DFT results

We ran DFT-r2SCAN on a (100) film of Zr2Ge (about 10 Å thick, with Sc for the outermost Zr) and found that its density of states N(E) averaged over approximately EF ± 0.2 eV is 1.014 states/eV per atom.